When Ir4MgLa2Sb3 [P-4m2] is calculated with DFT (r2SCAN), the unscreened plasma energy of free electrons is 3.02 eV, the least unscreened plasma energy over polarisations is 2.66 eV, the lowest plasmon is 15.82 eV, the sunlight absorbed by an opaque piece is 50 %, the daylight through a 10 nm film is 28 % and the width of hyperbolic range is 0.00 eV.
When Zr2WSi2 [P4/mbm] is calculated with DFT (r2SCAN), the unscreened plasma energy of free electrons is 2.53 eV, the least unscreened plasma energy over polarisations is 2.43 eV, the lowest plasmon is 19.04 eV, the sunlight absorbed by an opaque piece is 45 %, the daylight through a 10 nm film is 23 % and the width of hyperbolic range is 0.00 eV.
When CuMoZr2 [Fm-3m] is calculated with DFT (r2SCAN), the unscreened plasma energy of free electrons is 4.70 eV, the lowest plasmon is 13.00 eV, the plasmonic quality −ε1/ε2 at 633 nm is 0.40, the sunlight absorbed by an opaque piece is 37 %, the daylight through a 10 nm film is 24 % and the mean interband ε2 from 800 to 2500 nm is 53.
When In2ScY2 [Immm] is calculated with DFT (r2SCAN), the unscreened plasma energy of free electrons is 2.95 eV, the least unscreened plasma energy over polarisations is 1.91 eV, the lowest plasmon is 12.33 eV, the plasmonic quality −ε1/ε2 at 633 nm is 0.22, the sunlight absorbed by an opaque piece is 48 % and the daylight through a 10 nm film is 41 %.
When ZnAg3Mg2Sc2 [P-4m2] is calculated with DFT (r2SCAN), the unscreened plasma energy of free electrons is 4.86 eV, the lowest plasmon is 11.56 eV, the plasmonic quality −ε1/ε2 at 633 nm is 0.59, the sunlight absorbed by an opaque piece is 35 %, the daylight through a 10 nm film is 44 % and the width of hyperbolic range is 0.00 eV.
We ran DFT (r2SCAN) on SnGa12In3 [P4/mmm] and found that its unscreened plasma energy of free electrons is 8.80 eV, its least unscreened plasma energy over polarisations is 6.96 eV, its lowest plasmon is 12.94 eV, its plasmonic quality −ε1/ε2 at 633 nm is 2.0, its sunlight absorbed by an opaque piece is 10 % and its daylight through a 10 nm film is 9 %.
We ran DFT (r2SCAN) on Ni2YSi2 [P4/nmm] and found that its unscreened plasma energy of free electrons is 5.02 eV, its least unscreened plasma energy over polarisations is 4.17 eV, its lowest plasmon is 17.29 eV, its plasmonic quality −ε1/ε2 at 633 nm is 0.16, its sunlight absorbed by an opaque piece is 42 % and its daylight through a 10 nm film is 37 %.
We ran DFT (r2SCAN) on InZn2Au5 [Cmmm] and found that its unscreened plasma energy of free electrons is 6.85 eV, its least unscreened plasma energy over polarisations is 6.51 eV, its plasmonic quality −ε1/ε2 at 633 nm is 1.0, its sunlight absorbed by an opaque piece is 23 %, its daylight through a 10 nm film is 24 % and its width of hyperbolic range is 0.00 eV.
We ran DFT (r2SCAN) on In2Rh3Sc2 [R-3m] and found that its unscreened plasma energy of free electrons is 4.25 eV, its least unscreened plasma energy over polarisations is 4.15 eV, its lowest plasmon is 12.39 eV, its sunlight absorbed by an opaque piece is 45 %, its daylight through a 10 nm film is 29 % and its width of hyperbolic range is 0.00 eV.
When AuIr2RuLa6 [R3] is calculated with DFT (r2SCAN), the unscreened plasma energy of free electrons is 2.09 eV, the least unscreened plasma energy over polarisations is 2.03 eV, the lowest plasmon is 11.09 eV, the sunlight absorbed by an opaque piece is 47 %, the daylight through a 10 nm film is 26 % and the width of hyperbolic range is 0.00 eV.
When Ba4YZn5 [P4/mmm] is calculated with DFT (r2SCAN), the unscreened plasma energy of free electrons is 4.07 eV, the least unscreened plasma energy over polarisations is 2.84 eV, the lowest plasmon is 8.77 eV, the plasmonic quality −ε1/ε2 at 633 nm is 0.39, the sunlight absorbed by an opaque piece is 37 % and the daylight through a 10 nm film is 35 %.
When Au4Cu2Ba3 [C2/m] is calculated with DFT (r2SCAN), the unscreened plasma energy of free electrons is 3.94 eV, the least unscreened plasma energy over polarisations is 3.09 eV, the lowest plasmon is 7.30 eV, the plasmonic quality −ε1/ε2 at 633 nm is 0.22, the sunlight absorbed by an opaque piece is 50 % and the daylight through a 10 nm film is 41 %.
We ran DFT (r2SCAN) on Al2GaV [I4/mmm] and found that its unscreened plasma energy of free electrons is 1.59 eV, its least unscreened plasma energy over polarisations is 1.29 eV, its lowest plasmon is 17.39 eV, its sunlight absorbed by an opaque piece is 47 %, its daylight through a 10 nm film is 13 % and its width of hyperbolic range is 0.00 eV.
We ran DFT (r2SCAN) on RuMgY2 [P4/mmm] and found that its unscreened plasma energy of free electrons is 3.71 eV, its least unscreened plasma energy over polarisations is 3.32 eV, its lowest plasmon is 11.15 eV, its sunlight absorbed by an opaque piece is 43 %, its daylight through a 10 nm film is 24 % and its width of hyperbolic range is 0.00 eV.
When SnGaAg2Te4 [Fmm2] is calculated with r²SCAN+rVV10, the unscreened plasma energy of free electrons is 2.42 eV, the least unscreened plasma energy over polarisations is 0.77 eV, the lowest plasmon is 13.59 eV, the interband onset is 0.63 eV, the sunlight absorbed by an opaque piece is 68 % and the daylight through a 10 nm film is 60 %.
We ran DFT (r2SCAN) on W3Ta4 [R-3m] and found that its unscreened plasma energy of free electrons is 7.30 eV, its least unscreened plasma energy over polarisations is 7.18 eV, its lowest plasmon is 23.84 eV, its sunlight absorbed by an opaque piece is 35 %, its daylight through a 10 nm film is 21 % and its width of hyperbolic range is 0.00 eV.
We ran DFT (r2SCAN) on Ag3SrS3 [R-3] and found that its unscreened plasma energy of free electrons is 2.06 eV, its least unscreened plasma energy over polarisations is 1.32 eV, its lowest plasmon is 1.51 eV, its width of clear window above plasmon is 1.75 eV, its sunlight absorbed by an opaque piece is 72 % and its daylight through a 10 nm film is 94 %.
When Pb2Mg3Ba [C2/m] is calculated with DFT (r2SCAN), the unscreened plasma energy of free electrons is 2.06 eV, the least unscreened plasma energy over polarisations is 1.59 eV, the lowest plasmon is 10.29 eV, the sunlight absorbed by an opaque piece is 45 %, the daylight through a 10 nm film is 19 % and the width of hyperbolic range is 0.00 eV.
We ran DFT (r2SCAN) on Pd2MnAs [Fm-3m] and found that its unscreened plasma energy of free electrons is 5.11 eV, its lowest plasmon is 12.53 eV, its sunlight absorbed by an opaque piece is 46 %, its daylight through a 10 nm film is 25 % and its mean interband ε2 from 800 to 2500 nm is 20.
We ran DFT (r2SCAN) on In3Au4Ag2 [C2/m] and found that its unscreened plasma energy of free electrons is 6.45 eV, its least unscreened plasma energy over polarisations is 6.04 eV, its lowest plasmon is 9.78 eV, its plasmonic quality −ε1/ε2 at 633 nm is 0.91, its sunlight absorbed by an opaque piece is 23 % and its daylight through a 10 nm film is 20 %.
When InPt5Sc6 [Cmmm] is calculated with DFT (r2SCAN), the unscreened plasma energy of free electrons is 4.89 eV, the least unscreened plasma energy over polarisations is 4.56 eV, the lowest plasmon is 12.29 eV, the plasmonic quality −ε1/ε2 at 633 nm is 0.56, the sunlight absorbed by an opaque piece is 40 % and the daylight through a 10 nm film is 51 %.
We ran DFT (r2SCAN) on Ag3PdLa3 [Imm2] and found that its unscreened plasma energy of free electrons is 3.18 eV, its least unscreened plasma energy over polarisations is 2.91 eV, its lowest plasmon is 10.73 eV, its plasmonic quality −ε1/ε2 at 633 nm is 0.41, its sunlight absorbed by an opaque piece is 41 % and its daylight through a 10 nm film is 38 %.
When B2 InNi is calculated with DFT (r2SCAN), the unscreened plasma energy of free electrons is 6.98 eV, the lowest plasmon is 12.29 eV, the sunlight absorbed by an opaque piece is 42 %, the daylight through a 10 nm film is 33 % and the mean interband ε2 from 800 to 2500 nm is 2.8.
When La3Mg2Pd3In [Amm2] is calculated with DFT (r2SCAN), the unscreened plasma energy of free electrons is 3.11 eV, the least unscreened plasma energy over polarisations is 2.32 eV, the lowest plasmon is 10.64 eV, the plasmonic quality −ε1/ε2 at 633 nm is 0.44, the sunlight absorbed by an opaque piece is 40 % and the daylight through a 10 nm film is 34 %.
When Sc2HfCuAu2Zn3 [Amm2] is calculated with DFT (r2SCAN), the unscreened plasma energy of free electrons is 3.85 eV, the least unscreened plasma energy over polarisations is 2.43 eV, the lowest plasmon is 12.87 eV, the plasmonic quality −ε1/ε2 at 633 nm is 0.20, the sunlight absorbed by an opaque piece is 40 % and the daylight through a 10 nm film is 24 %.
We ran DFT (r2SCAN) on Cu4Sn2S5 [R-3m] and found that its unscreened plasma energy of free electrons is 2.57 eV, its least unscreened plasma energy over polarisations is 1.85 eV, its lowest plasmon is 17.42 eV, its sunlight absorbed by an opaque piece is 59 %, its daylight through a 10 nm film is 35 % and its width of hyperbolic range is 0.00 eV.
We ran DFT (r2SCAN) on AlPtZr2 [Amm2] and found that its unscreened plasma energy of free electrons is 3.68 eV, its least unscreened plasma energy over polarisations is 2.97 eV, its lowest plasmon is 14.82 eV, its plasmonic quality −ε1/ε2 at 633 nm is 0.19, its sunlight absorbed by an opaque piece is 43 % and its daylight through a 10 nm film is 28 %.
When CuSr2Te2F2 [P-4m2] is calculated with DFT (r2SCAN), the unscreened plasma energy of free electrons is 2.23 eV, the least unscreened plasma energy over polarisations is 0.20 eV, the lowest plasmon is 1.54 eV, the width of clear window above plasmon is 0.68 eV, the sunlight absorbed by an opaque piece is 69 % and the daylight through a 10 nm film is 90 %.
When MnCoNiAl [F-43m] is calculated with DFT (r2SCAN), the unscreened plasma energy of free electrons is 5.53 eV, the lowest plasmon is 16.40 eV, the sunlight absorbed by an opaque piece is 48 %, the daylight through a 10 nm film is 22 % and the mean interband ε2 from 800 to 2500 nm is 6.1.
When γ-In4Ag9 is calculated with DFT (r2SCAN), the unscreened plasma energy of free electrons is 4.56 eV, the plasmonic quality −ε1/ε2 at 633 nm is 1.3, the sunlight absorbed by an opaque piece is 22 %, the daylight through a 10 nm film is 21 % and the mean interband ε2 from 800 to 2500 nm is 75.
When ErCo2Ge2 [I4/mmm] is calculated with DFT (r2SCAN), the unscreened plasma energy of free electrons is 3.62 eV, the lowest plasmon is 18.34 eV, the sunlight absorbed by an opaque piece is 48 %, the daylight through a 10 nm film is 36 % and the mean interband ε2 from 800 to 2500 nm is 25.
We ran DFT (r2SCAN) on BiSn3Pd4Sr2 [P-4m2] and found that its unscreened plasma energy of free electrons is 4.55 eV, its least unscreened plasma energy over polarisations is 2.85 eV, its lowest plasmon is 11.51 eV, its plasmonic quality −ε1/ε2 at 633 nm is 1.1, its sunlight absorbed by an opaque piece is 34 % and its daylight through a 10 nm film is 48 %.